* ZnPd2Zr [P6_3/mmc]: LDA calculated bandgap 0.0 eV
* La2AuZnGe2 [P-6m2]: SOGGA formation energy -0.8 eV atom⁻¹
* Rh2Ti [C2/m]: HSE06 formation energy -0.9 eV atom⁻¹
* Ta2Nb2Mn3Fe [Pmm2], 4 + 4 superlattice: PBEsol average bond length from Ta to its 8 closest atoms 2.618 Å